| Crystal | Case | Method | Remark | Result |
|---|---|---|---|---|
| N adatom on Mo(110) already carrying 5.3 CN species/nm² | 1.12 nm² cell | rev-vdW-DF2 | this method missed its lab check on clean surfaces; the layer rearranges into a higher form than its reference, and a lower one may exist | formation energy referenced to gas-phase NH3 and H2 -0.54 eV; E_ads − E_ads(clean surface), positive if weaker 0.40 eV |
| Ru(CH2CHCHCH)(PhEt) adsorbed on Ru(0001) | PhEt: ethylbenzene | rev-vdW-DF2 | this method missed its lab check | E_form (ref. Ru(s), CH4(g), H2(g)) 9.45 eV |